Computed values

[r2SCAN] Si dangling bond (Si_3≡Si•) with added F near the SiO2/Si(001) interface, distance from interface 2 into the Si: 0.8 Å (remark: one site in one model; shallow levels aren't counted; a lower structure may be missing): stable charge across the gap of Si = 0.00 e
[TASK] near-interface O interstitial in Si4O5N2/Si(001), 0.5 Å into the Si from interface 2, bonded to 2 Si at charge 0 (remark: one site in one model; shallow levels aren't counted): stable charge across the gap of Si = 0.00 e
[r2SCAN] interstitial H near the interface of HfO2 on Si(001), 0.3 Å into the Si from interface 1, the upper (001) face of Si against HfO2, bonded to 1 O at charge +1, bonded to 2 Hf at charge -1 (remark: one site in one model; shallow levels aren't counted; its depth differs with its charge): stable charge across the gap of Si = 1 e
[TASK] V_O near the interfaces of a HfO2/SiO2 bilayer on Si(001), 2.7 Å into the amorphous SiO2 from interface 2, the first interface of SiO2 with HfO2, at a site bonded to 2 Si (remark: one site in one model; shallow levels aren't counted): stable charge across the gap of Si = 0.00 e